Calculated properties

Formula & Space group & Case & Theory & Remark & Formation enthalpy [eV] \\
\hline
monoclinic CrMn$_{4}$O$_{8}$ & C2/m, #12 & neutral manganese vacancy defect (site 1 of 3), vs. pure elements, 26 atoms/cell & DFT-HSE06 & not the ground state; doubtful: it includes the strain energy of another functional's geometry & 5.74 \\
rhombohedral Ru$_{2}$Ti$_{5}$C$_{3}$ & R$\bar{3}$m, #166 & neutral titanium vacancy defect (site 3 of 3), vs. pure elements, 40 atoms/cell & PET-OMAD-S (machine-learned potential) & - & 5.32 \\
tetragonal SnGe$_{2}$N$_{4}$ & I$\bar{4}$2d, #122 & neutral tin on the germanium site, vs. pure elements, 28 atoms/cell & DFT-HSE06 & - & 1.07 \\
trigonal In$_{3}$AgRh$_{2}$La$_{3}$ & P31m, #157 & neutral lanthanum vacancy defect, vs. pure elements, 27 atoms/cell & DFT-PBEsol & - & 3.27 \\
CdAg$_{2}$P$_{2}$S$_{6}$ & - & neutral phosphorus on the sulfur site in a sheet, vs. pure elements, 33 atoms/cell & DFT-HSE06 & - & 1.98 \\
tetragonal Sc$_{4}$Mg$_{5}$ & I4/mmm, #139 & neutral magnesium vacancy defect (next to 8 Mg and 4 Sc), Sc-rich environment, 27 atoms per supercell & PET-OMat-S (machine-learned potential) & - & 1.00 \\
Zr5Ti3N8 & Cmm2 & neutral Ti vacancy (site 1 of 2), 32-atom cell, from the pure elements & DFT-PBEsol & - & 3.61 \\
trigonal Al$_{3}$Cu$_{2}$Rh & P$\bar{3}$m1, #164 & neutral aluminum vacancy defect (8-fold site), vs. pure elements, 36 atoms/cell & PET-OMat-S (machine-learned potential) & - & 1.69 \\
LiFeSiO4 & Pc & neutral O vacancy (site 3 of 4), 28-atom cell, from the pure elements & DFT-PBEsol & - & 5.25 \\
cubic Al$_{4}$TaHf & F$\bar{4}$3m, #216 & neutral aluminum on the tantalum site, vs. pure elements, 24 atoms/cell & DFT-r2SCAN & - & 1.48 \\
hexagonal BiCuBa & P6$_{3}$/mmc, #194 & neutral copper vacancy defect, vs. pure elements, 24 atoms/cell & DFT-PBEsol & - & 0.01 \\
trigonal Ga$_{6}$NP$_{5}$ & P3m1, #156 & neutral gallium vacancy defect (site 3 of 6), vs. pure elements, 48 atoms/cell & r2SCAN+rVV10 & doubtful & 4.35 \\
trigonal Cu$_{2}$PtC$_{6}$N$_{8}$H$_{6}$ & P$\bar{3}$m1, #164 & neutral carbon on the copper site, vs. pure elements, 69 atoms/cell & SevenNet-0 (machine-learned potential) & doubtful: it includes the strain energy of another functional's geometry & 7.95 \\
tetragonal Ga$_{4}$ZnMg$_{5}$ & P4/mmm, #123 & neutral zinc vacancy defect, vs. pure elements, 40 atoms/cell & DFT-r2SCAN & doubtful & 0.26 \\
Ni7Sn & Fm-3m & neutral N interstitial, 32-atom cell, Sn-rich & DFT (LDA) & doubtful: it includes the strain energy of another functional's geometry & -1.14 \\
rhombohedral Ta$_{3}$ZrC$_{4}$ & R$\bar{3}$m, #166 & neutral zirconium vacancy defect, vs. pure elements, 32 atoms/cell & DFT (LDA) & doubtful: it includes the strain energy of another functional's geometry & 6.91 \\